DFT results

Compound  Space group  System  Theory  Remark  Result
Ca3Ni2O6  R-3c  -  MACE-MPA-0 (machine-learned potential)  -  Hill shear modulus 65.24 GPa; Hill-averaged Young's modulus 166.5 GPa; second-order elastic constant C11 211.6 GPa; second-order elastic constant C12 82.60 GPa; second-order elastic constant C13 66.95 GPa; second-order elastic constant C33 261.5 GPa
Ir7Pt  Fmm2  -1.5% uniaxial strain along [001]  DFT (r2SCAN)  -  average DOS within approximately ±0.2 eV of the Fermi level 1.209 states/eV per atom; strain energy 5.128 meV atom⁻¹; stress along the uniaxial loading direction (positive for tension) -7.692 GPa
NiPt3S4  Fmmm  -  N12-SX  -  theoretical direct gap E_g,dir 1.350 eV
AgCNSe  Pnnm  -  MACE-MPA-0 (machine-learned potential)  -  average volume per atom 23.7 A^3/atom
Rb2NaCoH6  P-3m1  -  BEEF-vdW  -  Hill shear modulus 8.46 GPa; Hill-averaged Young's modulus 21.03 GPa; second-order elastic constant C11 29.94 GPa; second-order elastic constant C12 8.98 GPa; second-order elastic constant C13 -0.72 GPa
LaPtGa2  Cmmm  -4.5% biaxial strain in the (010) plane  HSEsol  -  theoretical band gap 0.00 eV
Y2Pd12BiP  I4/mmm  -  SevenNet-0 (machine-learned potential)  without LO-TO splitting  maximum zone-center phonon frequency (no LO-TO splitting) 235 cm⁻¹
Lu6PdIn2  P-62m  -  DFT (r2SCAN)  -  a-axis lattice constant 8.529 angstrom; lattice parameter c 3.711 angstrom; density 9.844 g/cm3; ⟨d_NN⟩ 3.050 angstrom